gaseous Zr(C7H13N2)2(NEt2)2 (C7H13N2 has SMILES CN=C(C)C=C(C)[N-]C), from the crystal with space group P21/c, 4 formula units per primitive cell
functional: rev-vdW-DF2
dipole moment: 1.96 D
mean Zr-N bond length: 2.228 Å

gaseous ZrClF3
functional: ωB97X-D3(BJ)
dipole moment: 0.17 D

gaseous YCl2
functional: PBE0-D3(BJ)
dipole moment: 3.05 D
HOMO energy: -5.04 eV
calculated HOMO-LUMO gap: 2.55 eV
zero-point energy: 4.7 kJ/mol
standard entropy at 298 K: 309 J/(mol K)
harmonic wavenumber of the strongest infrared band: 376 cm-1

pair of neutral Fe and Lu atoms in vacuum, lowest electronic state found, positive if the Lu end is positive
functional: scalar-relativistic r2SCAN
dipole moment (1.3 Å apart): 1.90 D
dipole moment (1.4 Å apart): 1.62 D
dipole moment (1.5 Å apart): 1.41 D
dipole moment (1.6 Å apart): 1.34 D
dipole moment (1.8 Å apart): 0.84 D
dipole moment (2 Å apart): 1.31 D

gaseous BHCl2
functional: PBE0-D3(BJ)
dipole moment: 0.47 D
HOMO energy: -9.27 eV
calculated HOMO-LUMO gap: 7.47 eV
zero-point energy: 39.0 kJ/mol
standard entropy at 298 K: 268 J/(mol K)
harmonic wavenumber of the strongest infrared band: 1095 cm-1

gaseous WF6, name: tungsten hexafluoride
functional: ωB97M-V without VV10//ωB97X-D3(BJ)
dipole moment: 0.00 D

gaseous In(CH2SiMe3)Cl2, name: dichloro(trimethylsilylmethyl)indium
functional: ωB97M-V without VV10//ωB97X-D3(BJ)
dipole moment: 4.34 D

gaseous IrCp(chd), name: (1,3-cyclohexadiene)(cyclopentadienyl)iridium
functional: ωB97M-V without VV10//ωB97X-D3(BJ)
dipole moment: 1.06 D